First-principles data

## initially bare TiN(111), ending in Ti, then modified (N replaced by 3 Cl: 3.2 per nm²), recoil ejection of Cl from the surface, kick along the outward normal to the Cl atom, which has 3 Cl-Ti bonds to the surface and is outermost, 0.93 nm² cell at 0 K
r2SCAN results
mean length of its Cl-Ti bonds to the surface before the kick: 2.46 angstrom
net Bader charge of the kicked chlorine atom prior to recoil: -0.67 e
mean partial charge from Bader analysis on the titanium attached to it before momentum transfer: 1.13 e